Calculated properties

Task: estimate the HISS + transition-state theory with a kT/h prefactor result for a C dangling bond (backed by three Si) near the interface of SiO2 on the polar faces of 4H-SiC (0.8 Å into the 4H-SiC from interface 2, the C face, (000-1), of 4H-SiC against SiO2, total charge 0, reaction: C-H → bare C + H on a nearby anion) (remark: one path at one site in one model; the same calculation in HSE06 missed its lab check).
Answer: log₁₀ of the forward reaction rate (s⁻¹) including zero-point energy at 125 °C -22.4 and log₁₀ of the forward reaction rate (s⁻¹) including zero-point energy at 400 °C -7.7